Computed values

According to HISS+SOC, a sheet of PbIn2F4 [I4/mmm, #139] (2-layer) has a VBM depth below vacuum of 4.9 eV.
According to HSEsol, Sn4SrBaO6 [Amm2, #38] has a calculated energy gap of 1.1 eV.
At the DFT-HSE06 level, V5Se3S [Cm, #8] (remark: doubtful: it includes the strain energy of another functional's geometry) shows a formation energy of -0.8 eV per atom.
At the DFT-PBEsol level, BeMn3Se4 [P-43m, #215] (remark: not the ground state) shows an isotropic shear modulus μ (Hill approximation) of 16.99 GPa, a Young's modulus E in the Hill approximation of 46.60 GPa, a highest Gamma-point phonon wavenumber of the calculated cell of 430.4 cm-1, a largest on-site spin moment of 4.309 μ_B, a ΔE_mix vs. F-43m BeSe and F-43m MnSe of 17.46 meV per atom and a Voigt-Reuss-Hill Poisson ratio ν_VRH of 0.371.